First-principles data

We ran DFT (r2SCAN) on a Zn atom (bonded to 4 O; 2.46 Å from the defect) at interstitial H (charge +1; as a hydroxyl; nearest metals Zn at 2.4 Å, Zn at 2.5 Å, Zn at 2.7 Å, Ga at 2.9 Å and In at 2.9 Å) in a-InGaZnO (In:Ga:Zn = 1:3:6) (remark: not checked against measurements; a learned potential made the glass; without the cell's charged background, about 0.2 eV higher per unit of positive charge; with the core hole its sign may differ) and found that its initial-state contribution to the Zn 1s binding energy shift from the average over Zn atoms in the defect-free film is 0.05 eV and its Zn 1s binding energy shift in the initial-state approximation, relative to the same atom without the defect is 0.42 eV.
When a Zn atom (bonded to 4 O; 3.30 Å from the defect) at interstitial H (charge +1; as a hydroxyl; nearest metals Ga at 2.4 Å, In at 2.7 Å, In at 2.7 Å, Ga at 3.0 Å and Zn at 3.3 Å) in amorphous In-Ga-Zn oxide (In:Ga:Zn = 1:3:2) is calculated with DFT (r2SCAN) (remark: not checked against measurements; a learned potential made the glass; without the cell's charged background, about 0.2 eV higher per unit of positive charge; with the core hole its sign may differ), the initial-state contribution to the Zn 1s binding energy shift from the average over Zn atoms in the defect-free film is -0.14 eV and the Zn 1s binding energy shift in the initial-state approximation, relative to the same atom without the defect is 0.16 eV.
We ran DFT (r2SCAN) on a Zn atom (neighbours O at 1.92, 1.97 and 2.00 Å; H at 1.67 Å; nearest metal Zn at 2.97 Å; 1.67 Å from the defect) at an O vacancy holding one H (charge +1; as H on metal; the missing O was bonded to 4 Zn; nearest metals Zn at 1.7 Å, Zn at 2.1 Å, Zn at 2.8 Å, Zn at 3.2 Å and Zn at 3.6 Å) in a-GaZnO (Ga:Zn = 1:5) (remark: not checked against measurements; a learned potential made the glass; includes a lasting rearrangement of the glass; without the cell's charged background, about 0.2 eV higher per unit of positive charge; with the core hole its sign may differ) and found that its initial-state contribution to the Zn 1s binding energy shift from the average over Zn atoms in the defect-free film is 0.31 eV and its Zn 1s binding energy shift in the initial-state approximation, relative to the same atom without the defect is 0.48 eV.
When a Zn atom (bonded to 3 O; to 4 O without the defect; 1.70 Å from the defect) at an O vacancy (charge 0; the missing O was bonded to 1 Ga and 2 Zn; nearest metals Ga at 1.6 Å, Zn at 1.7 Å, Zn at 1.8 Å, In at 3.0 Å and Ga at 3.4 Å) in amorphous In-Ga-Zn oxide (In:Ga:Zn = 5:1:3) is calculated with DFT (r2SCAN) (remark: not checked against measurements; a learned potential made the glass; with the core hole its sign may differ), the initial-state contribution to the Zn 1s binding energy shift from the average over Zn atoms in the defect-free film is 0.82 eV and the Zn 1s binding energy shift in the initial-state approximation, relative to the same atom without the defect is 0.96 eV.
We ran DFT (r2SCAN) on a Zn atom (bonded to 4 O; 3.49 Å from the defect) at an O vacancy (charge 0; the missing O was bonded to 1 In, 1 Ga and 1 Zn; nearest metals Zn at 1.5 Å, Ga at 1.7 Å, In at 2.1 Å, Ga at 2.9 Å and Zn at 3.5 Å) in a-InGaZnO (In:Ga:Zn = 2:1:1) (remark: not checked against measurements; a learned potential made the glass; with the core hole its sign may differ) and found that its initial-state contribution to the Zn 1s binding energy shift from the average over Zn atoms in the defect-free film is 0.05 eV and its Zn 1s binding energy shift in the initial-state approximation, relative to the same atom without the defect is -0.03 eV.
We ran DFT (r2SCAN) on a Zn atom (bonded to 3 O and 1 H; to 4 O without the defect; 1.92 Å from the defect) at an O vacancy holding two H (charge +2; as one H on metal and a hydroxyl; the missing O was bonded to 1 In, 1 Ga and 2 Zn; nearest metals Zn at 1.7 Å, Ga at 2.0 Å, Zn at 2.1 Å, In at 3.0 Å and Ga at 3.4 Å) in a-InGaZnO (In:Ga:Zn = 3:1:2) (remark: not checked against measurements; a learned potential made the glass; includes a lasting rearrangement of the glass; without the cell's charged background, about 0.2 eV higher per unit of positive charge; with the core hole its sign may differ) and found that its initial-state contribution to the Zn 1s binding energy shift from the average over Zn atoms in the defect-free film is 0.59 eV and its Zn 1s binding energy shift in the initial-state approximation, relative to the same atom without the defect is 0.33 eV.
We ran DFT (r2SCAN) on a Zn atom (bonded to 4 O; 2.68 Å from the defect) at an O vacancy (charge +2; the missing O was bonded to 2 Ga and 1 Zn; nearest metals Ga at 1.9 Å, Ga at 2.0 Å, Zn at 2.7 Å, Zn at 2.8 Å and Zn at 3.2 Å) in amorphous InGaZnO4 quenched at 3 K/ps (remark: not checked against measurements; a learned potential made the glass; without the cell's charged background, about 0.2 eV higher per unit of positive charge; with the core hole its sign may differ) and found that its initial-state contribution to the Zn 1s binding energy shift from the average over Zn atoms in the defect-free film is -0.06 eV and its Zn 1s binding energy shift in the initial-state approximation, relative to the same atom without the defect is 0.31 eV.
We ran DFT (r2SCAN) on a Zn atom (bonded to 5 O; 3.54 Å from the defect) at interstitial H (charge +1; as a hydroxyl; nearest metals Ga at 2.3 Å, Ga at 2.5 Å, Zn at 2.7 Å, Ga at 3.3 Å and In at 3.3 Å) in a-InGaZnO (In:Ga:Zn = 2:1:2) (remark: not checked against measurements; a learned potential made the glass; includes a lasting rearrangement of the glass; without the cell's charged background, about 0.2 eV higher per unit of positive charge; with the core hole its sign may differ) and found that its initial-state contribution to the Zn 1s binding energy shift from the average over Zn atoms in the defect-free film is -0.31 eV and its Zn 1s binding energy shift in the initial-state approximation, relative to the same atom without the defect is 0.05 eV.